Calculated properties

Calculations on the (100) facet of tetragonal As₂BaIrMn (I4̄m2) (7.9 Å slab) with HSE (remark: not the ground state) yield a calculated electronic band gap of 0.00 eV.

With SOGGA, we obtain for SrCuBi (R3m) a calculated electronic band gap of 0.00 eV.

Calculations on orthorhombic LiNaPo₂S₂Se₂ (F222) with HSE yield a calculated electronic band gap of 0.00 eV.

With HSE, we obtain for the (100) facet of tetragonal HfPtRuSi₂ (I4̄m2) (3.9 Å slab) a calculated electronic band gap of 0.00 eV.